We ran DFT (PBEsol) on cubic Au4GeSb3 (space group Pm-3m) and found that its heat of formation is -0.01 eV/atom. We ran DFT (PBEsol) on η-Ti3N2 (space group R-3m) and found that its electronic DOS in a window of about ±0.4 eV centered on the Fermi energy is 0.540 states/eV per atom. We ran HSE06 hybrid DFT on I replacing Te in trigonal LuAgTe2 (space group P-3m1) (1-in-18 replacement) and found that its ΔE_sub is 0.82 eV. When hexagonal Ba2AuCuAs2 (space group P-6m2) is calculated with DFT (PBEsol), the elastic stiffness c33 is 76.84 GPa, the elastic stiffness c44 is 32.05 GPa, the Poisson's ratio from the Hill-averaged bulk and shear moduli is 0.264, the speed of sound (longitudinal, polycrystalline) is 3.727 km s⁻¹, the shear sound speed (polycrystalline) is 2.109 km s⁻¹ and the Θ_D (elastic) is 237.2 K. When Ga substituting for B (next to 5 B and 1 C) in B13C2 (space group R-3m) (1 in 52) is calculated with BEEF-vdW (remark: doubtful: it includes the strain energy of another functional's geometry), the ΔE_sub is 2.62 eV. We ran SevenNet-l3i5 (machine-learned potential) on Te replacing S (site 2 of 2) in monoclinic ordered Hf0.5Zr1.5S3 (space group C2/m) (1-in-18 replacement) and found that its ΔE_sub is 1.43 eV. We ran HSE06 hybrid DFT on Sn replacing Al (site 6 of 6) in triclinic Al6PAsSb4 (space group P1) (1-in-24 replacement) and found that its computed widest DOS gap near the Fermi level E_F is 1.107 eV and its computed E_LUMO − E_HOMO is 0.000 eV. When orthorhombic Ca6Zn5Sn (space group Immm) is calculated with DFT-LDA, the electronic DOS in a window of about ±0.4 eV centered on the Fermi energy is 0.554 states/eV per atom. We ran BEEF-vdW on the (010) surface of sigma-Ni2P2O7 (space group P21/c) (4.9 Å film) (remark: not the ground state) and found that its magnetic moment per atom is 0.36 μB per atom. We ran SevenNet-l3i5 (machine-learned potential) on orthorhombic Fe3CoNi2Ge3 (space group Amm2) and found that its Θ_D (elastic) is 314.7 K. We ran r2SCAN meta-GGA on monoclinic ordered Mo0.5W0.5Ni4 (space group P2/m) and found that its mean bond length at the Mo site for 12-fold coordination is 2.614 Å and its mean bond length at the W site for 12-fold coordination is 2.611 Å. We ran MS0 on the (100) tetragonal HfZrCoSi2 surface (space group I-4m2) (film thickness 7.6 Å) (remark: doubtful) and found that its electronic DOS in a window of about ±0.2 eV centered on the Fermi energy is 0.631 states/eV per atom, its electron spin polarization in an energy window around E_F is 17.37 % and its largest local spin magnetic moment μ_spin is 1.462 Bohr magnetons.